Simulation summary

DFT-PBEsol run on In3Al2AsSb4 [R3m], under biaxial strain of +1% in the (10-10) plane finished: softest optical mode frequency at q = 0 (negative if unstable) = 27.44 cm-1
PET-MAD-S 1.6 (machine-learned potential) run on Ga4NSb3 [Pmm2] finished: softest optical mode frequency at q = 0 (negative if unstable) = -67.58 cm-1